First-principles data

r2SCAN+rVV10 gives WP4O13 (P-1) a monolayer electron affinity χ of 7.24 eV, a vertical distance between the top and bottom atoms of a layer of 6.52 angstrom, a bulk interlayer spacing of 5.77 angstrom and a shortest interatomic distance between layers of 2.80 angstrom.
r2SCAN+rVV10 gives PbMo2O11Se2 (P-1) a monolayer electron affinity χ of 4.57 eV, a vertical distance between the top and bottom atoms of a layer of 5.93 angstrom, a bulk interlayer spacing of 6.47 angstrom and a shortest interatomic distance between layers of 2.80 angstrom.